Computed values

We ran DFT (r2SCAN) on CsRbK4I6 [C2/m, #12] and found that its mean electron mass is 0.35 electron masses.
When BeHg3S4 [P-43m] (at 2 GPa) is calculated with rSCAN, the mean electron mass is 0.12 electron masses.
When Cs3TlF4 [R3m, #160] is calculated with AM05, the mean electron mass is 0.66 electron masses.
When ordered Ga0.5Al0.5Te [I4/mcm, #140] is calculated with DFT (r2SCAN), the mean electron mass is 0.47 electron masses.
We ran LAK on ZrSiS4 [I41/a] and found that its mean electron mass is 0.53 electron masses.
When MgZn5S6 [P3m1] is calculated with WC, the mean electron mass is 0.17 electron masses.
We ran DFT-PBEsol on Ba2SrCl6 [P-62m] and found that its mean electron mass is 0.57 electron masses.
When ordered Bi2S0.5Te2.5 [Cm, #8] (shear strain of +1.5% between the [010] and [001] directions) is calculated with r²SCAN+D3(BJ), the mean electron mass is 0.17 electron masses.
When VS2H [R3m] (on the lattice of TaS2H) is calculated with rVV10, the mean electron mass is 1.56 electron masses.
When Sn2ZnO3 [P21/m, #11] is calculated with vdW-DF3-opt1, the mean electron mass is 1.24 electron masses.
When BaSrRhH5 [Imm2] (+2.4% uniaxial strain along [100], other dimensions held) is calculated with DFT-PBEsol, the mean electron mass is 0.69 electron masses.
We ran r²SCAN+D3(BJ) on C16H4Cl4N4 [P-1] (at 1.5 GPa) and found that its mean electron mass is 1.78 electron masses.
When YSc3In2N6 [Amm2, #38] ((001) biaxial strain, ε∥ = -3.6%, ε⊥ = 0) is calculated with rSCAN (remark: doubtful), the mean electron mass is 0.38 electron masses.
We ran DFT (LDA) on tetragonal BiOBr [P4/nmm] (-3% biaxial strain in the (001) plane) and found that its mean electron mass is 0.33 electron masses.
We ran r²SCAN+D3(BJ) on C6H8O4 [P1] (at 4 GPa) (remark: doubtful) and found that its mean electron mass is 2.36 electron masses.
When Ba4Zr3O10 [I4/mmm, #139] is calculated with GAM, the mean electron mass is 0.57 electron masses.